We ran HSE06 hybrid DFT on a C_3≡N configuration, N substituting for the dangling-bond Si, near the SiO₂/4H-SiC(112̄0) interface (4H-SiC side, 0.8 Å from interface no. 2) (remark: one site in one model; shallow levels aren't counted) and found that its stable charge with the Fermi level at the VBM of 4H-SiC is 1 e and its stable charge with the Fermi level at the CBM of 4H-SiC is 0.00 e.